[r2SCAN meta-GGA] Fe2Ni2Pd3 [C2/m]: stiffness coefficient c11 = 254 GPa, stiffness coefficient c12 = 166 GPa, stiffness coefficient c13 = 121 GPa, stiffness coefficient c22 = 236 GPa, stiffness coefficient c23 = 152 GPa, stiffness coefficient c33 = 289 GPa
[r2SCAN meta-GGA] Ti2Mo2C3 [C2/m]: stiffness coefficient c46 = -3.7 GPa
[r2SCAN meta-GGA] Ag: stiffness coefficient c11 = 124 GPa, stiffness coefficient c12 = 92.6 GPa, stiffness coefficient c44 = 44.7 GPa [experiment: C11 = 120 GPa (fcc, single crystal, 298 K), C12 = 93.7 GPa (single crystal, 300 K, adiabatic), C44 = 46 GPa (single crystal, 300 K)]
[r2SCAN meta-GGA] Mg3MnS4 [P2/c]: stiffness coefficient c46 = -2.0 GPa